Simulation summary

DFT (r2SCAN) gives orthorhombic Cu2TiO3 (space group Cmc21, orthorhombic) an a-axis lattice thermal conductivity at 300 K (r2SCAN, phonon BTE) of 2.31 W/m·K, a lattice thermal cond. κ_latt ∥ b (T = 300 K, r2SCAN, Boltzmann eq.) of 2.17 W/m·K, a lattice thermal conductivity along [001] at 300 K obtained by solving the BTE with r2SCAN force constants of 1.48 W/m·K, a mean free path above which phonons carry half of the heat at 300 K (Boltzmann transport, r²SCAN) of 3.4 nm, an average lattice thermal conductivity κ_L at 300 K without isotope scattering (Boltzmann transport equation, r2SCAN) of 2.00 W/m·K and a four-phonon contribution to the total scattering rate of heat-carrying phonons at 300 K (BTE, r2SCAN) of 29.0 %.
DFT (r2SCAN) gives Ba3MgNb2O9 (space group P-3m1) an E_f of -3.21 eV per atom.
r²SCAN+rVV10 gives the cubic SnS2 (1 1 1) surface (space group Fd-3m, cubic) a specific surface energy of 0.52 J m-2.
hybrid DFT (HSE06) predicts that monoclinic Rb3CuO2 (space group P21/c, monoclinic) has a theoretical band gap of 3.00 eV.